Within PBEsol, La2PtTe in R-3m, No. 166 is found to have a lowest optical phonon at the zone centre (negative if imaginary) of 75.67 cm⁻¹.